{"compound": "tetragonal InPoTh(001) surface", "space_group": "I4/mmm, no. 139", "method": "the study of adsorption in BEEF-vdW (on RPBE's structures)", "spread of the adsorption energy of C over BEEF-vdW's ensemble [eV]": 0.12, "spread of the adsorption energy of CO over BEEF-vdW's ensemble [eV]": 0.14, "spread of the adsorption energy of C less that of CO over BEEF-vdW's ensemble [eV]": 0.22}